First-principles data

Task: estimate the DFT (r2SCAN) result for an H atom (of a hydroxyl; nearest O at 0.989 and 1.69 Å; its O has Zn at 2.02 Å (which has 5 O), Zn at 2.14 Å (4 O), In at 2.40 Å (6 O)) at interstitial H (charge -1; as a hydroxyl; nearest metals Zn at 2.4 Å, Zn at 2.4 Å, Zn at 2.5 Å, In at 2.7 Å and Ga at 2.8 Å) in InGaZnO4 (amorphous) (remark: such values missed their lab check, which had only other elements; a learned potential made the glass; metals trap two of the electrons, and in HSE06 such forms are almost never as stable as charge +1; includes a lasting rearrangement of the glass).
Answer: quadrupole coupling C_Q of ²H 0.218 MHz and field-gradient asymmetry η 0.04

Q: What does HSE06 on r²SCAN geometries give for an H atom (neighbours In at 2.04 Å (which has 5 O), In at 2.05 Å (5 O); nearest O at 2.49 and 2.53 Å) at an O vacancy holding one H (charge +1; as H on metal; the missing O was bonded to 2 In, 1 Ga and 1 Zn; nearest metals In at 1.8 Å, Zn at 2.2 Å, Ga at 2.2 Å, In at 2.5 Å and Zn at 3.4 Å) in amorphous phase of In-Ga-Zn-O with 1:3:6 cation stoichiometry (remark: such values missed their lab check, which had only other elements; a learned potential made the glass; includes a lasting rearrangement of the glass; the sign means little, as η is near 1)?
A: The quadrupole coupling C_Q of ²H is 0.027 MHz and the field-gradient asymmetry η is 0.89.

Q: What does HSE06 on r²SCAN geometries give for an H atom (neighbours Ga at 1.70 Å (which has 3 O), In at 2.39 Å (5 O); nearest O at 2.66 and 2.84 Å) at an O vacancy holding one H (charge +1; as H on metal; the missing O was bonded to 2 In, 1 Ga and 1 Zn; nearest metals Ga at 2.0 Å, In at 2.3 Å, In at 2.5 Å, Zn at 2.5 Å and In at 3.4 Å) in amorphous phase of In-Ga-Zn-O with 5:1:3 cation stoichiometry (remark: such values missed their lab check, which had only other elements; a learned potential made the glass)?
A: The quadrupole coupling C_Q of ²H is 0.045 MHz and the field-gradient asymmetry η is 0.21.

Task: estimate the DFT (r2SCAN) result for an H atom (of a hydroxyl; nearest O at 0.972 and 2.59 Å; its O has Zn at 2.06 Å (which has 4 O), In at 2.24 Å (6 O), In at 2.30 Å (6 O)) at interstitial H (charge -1; as a hydroxyl; nearest metals Zn at 2.5 Å, In at 2.6 Å, In at 2.7 Å, In at 3.4 Å and In at 3.6 Å) in amorphous phase of In-Ga-Zn-O with 10:1:1 cation stoichiometry (remark: such values missed their lab check, which had only other elements; a learned potential made the glass; it may ionize in a larger cell; metals trap two of the electrons, and in HSE06 such forms are almost never as stable as charge +1; includes a lasting rearrangement of the glass).
Answer: quadrupole coupling C_Q of ²H 0.286 MHz and field-gradient asymmetry η 0.02

Q: What does LAK on r²SCAN geometries give for an H atom (neighbours Zn at 1.71 Å (which has 4 O), In at 1.88 Å (4 O); nearest O at 2.55 and 2.59 Å) at interstitial H (charge -1; as H on metal; nearest metals Zn at 1.7 Å, In at 1.9 Å, In at 2.8 Å, Zn at 3.0 Å and Zn at 3.2 Å) in amorphous phase of In-Ga-Zn-O with 3:1:2 cation stoichiometry (remark: such values missed their lab check, which had only other elements; a learned potential made the glass; usually not the lowest form at this charge; includes a lasting rearrangement of the glass)?
A: The quadrupole coupling C_Q of ²H is 0.053 MHz and the field-gradient asymmetry η is 0.57.

Q: What does LAK on r²SCAN geometries give for an H atom (neighbours In at 1.89 Å (which has 4 O), In at 1.96 Å (5 O); nearest O at 2.55 and 2.56 Å) at interstitial H (charge -1; as H on metal; nearest metals In at 1.9 Å, In at 2.0 Å, Ga at 2.6 Å, In at 2.9 Å and Ga at 3.4 Å) in amorphous ternary oxide containing indium and gallium in a mole ratio of 1 to 1 (remark: such values missed their lab check, which had only other elements; a learned potential made the glass; usually not the lowest form at this charge; includes a lasting rearrangement of the glass)?
A: The quadrupole coupling C_Q of ²H is 0.062 MHz and the field-gradient asymmetry η is 0.03.